Simulation summary

formula & symmetry & functional & result & observed \\
\hline
Th$_{9}$O$_{10}$Te$_{8}$ & No. 139 & r2SCAN+rVV10 & ρ$_{calc}$ 9.57 g cm⁻³; decomposition energy (negative if stable) 7 meV per atom; atomization energy per atom 6.99 eV/atom & - \\
ordered In$_{1.5}$Al$_{0.5}$O$_{3}$ & No. 62 & r2SCAN & volume per atom 12.7 Å³/atom & - \\
ScF3 & Pnma & r2SCAN & ρ$_{calc}$ 3.98 g cm⁻³; decomposition energy (negative if stable) 33 meV per atom; atomization energy per atom 5.89 eV/atom & density = 4 g/cm³ (ScF3(II), orthorhombic, X-ray density, metastable phase made at 100 kbar); ScF3 (Pm-3m): cohesive energy = 5.86 eV per atom (heats of formation) \\
yttrium bismuth oxide (YBi$_{3}$O$_{6}$) & No. 121 & HSE06 & calculated smallest direct gap 3.48 eV & - \\